First-principles data

## MgMnS₂ (R3m)
SevenNet-0 (machine-learned potential) results
remark: not the ground state
enthalpy of formation: -0.98 eV per atom

## FeCoB₂ (Amm2)
PET-OMat-S (machine-learned potential) results
enthalpy of formation: -0.36 eV per atom

## LaNi₄B (P6/mmm)
GGA-PBE results
enthalpy of formation: -0.42 eV per atom

## ordered Ge₀.₇₅Sn₀.₂₅ (R3m)
r2SCAN meta-GGA results
enthalpy of formation: 0.05 eV per atom

## Ge₅Si₇ (Cm)
PET-MAD-S 1.6 (machine-learned potential) results
enthalpy of formation: 0.02 eV per atom

## HgPbBi₂ (P4/mmm)
PET-OMat-S (machine-learned potential) results
enthalpy of formation: 0.10 eV per atom

## PdCoOSe (R3m)
r2SCAN meta-GGA results
remark: doubtful: it includes the strain energy of another functional's geometry
enthalpy of formation: -0.43 eV per atom

## TaMo₃ (Cmmm)
GGA-PBEsol results
enthalpy of formation: -0.07 eV per atom

## Sr2TiSnO6 (P4/mmm)
WC results
remark: doubtful: it includes the strain energy of another functional's geometry
enthalpy of formation: -2.84 eV per atom

## CdRh₂O₄ (Fd3̄m)
DFT-LDA results
remark: doubtful: it includes the strain energy of another functional's geometry
enthalpy of formation: -1.25 eV per atom

## BeEu3Pd8 (P63/mmc)
PBE+U results
enthalpy of formation: -0.54 eV per atom

## Y₃Ga₈ (Immm)
rev-vdW-DF2 results
remark: doubtful: it includes the strain energy of another functional's geometry
enthalpy of formation: -0.55 eV per atom

## NdLaAl₂Si₂ (Imm2)
GGA-PBE results
enthalpy of formation: -0.58 eV per atom

## FeB-type YNi (Pnma)
GGA-PBEsol results
enthalpy of formation: -0.43 eV per atom

## ordered Hf₀.₅Zr₀.₅MoN₂ (Cm)
GGA-PBEsol results
enthalpy of formation: -1.24 eV per atom

## MgInGaO₄ (Imma)
GGA-PBEsol results
enthalpy of formation: -2.08 eV per atom

## ZrSnSe₄ (I4̄)
MACE-MPA-0 (machine-learned potential) results
remark: doubtful: it relaxed to a cell whose proportions differ from the given one's by over 8%
enthalpy of formation: -0.63 eV per atom

## TaMo₂ (Fmmm)
GGA-PBE results
enthalpy of formation: -0.09 eV per atom

## ZrNbN₂ (I4₁/amd)
WC results
enthalpy of formation: -1.56 eV per atom

## PdPtTe2 (C2/m)
DFT-LDA results
enthalpy of formation: -0.23 eV per atom

## 2H-ZnS, wurtzite starting geometry
rev-vdW-DF2 results
remark: doubtful: it includes the strain energy of another functional's geometry
enthalpy of formation: -0.92 eV per atom
measured: ZnS (phase not stated): formation enthalpy = -202.9 kJ/mol (298 K)

## Mg3CdSe2Te2 (Pmmm)
PET-OMat-S (machine-learned potential) results
enthalpy of formation: -0.81 eV per atom

## BaAl2SnO6 (R32)
vdW-DF results
remark: doubtful: it includes the strain energy of another functional's geometry
enthalpy of formation: -2.48 eV per atom

## ordered MoSSe₀.₂₅Te₀.₇₅ (P3m1)
DFT-LDA results
remark: doubtful: it includes the strain energy of another functional's geometry
enthalpy of formation: -0.64 eV per atom